Within r²SCAN+D3(BJ), phenacite-type Ge₃N₄ (-1% biaxial strain parallel to (0001)) is found to have an electron effective mass of 0.24 m0. Ni₂CoSi₆ (Immm) (+2.25% biaxial strain parallel to (001)) was studied in PBE, where its electronic density of states near the Fermi level (within about 0.2 eV) equals 0.163 states/eV per atom. Within GW (G0W0 from PBE), SnSiO4 (Cmmm) (on the lattice of SnGeO4) is found to have a calculated Eg of 2.42 eV. KMnP (P4/nmm) (+3% biaxial strain in the (001) plane) was studied in PBE (remark: not the ground state), where its out-of-plane strain ε⊥ for the (001) orientation equals -1.780 %.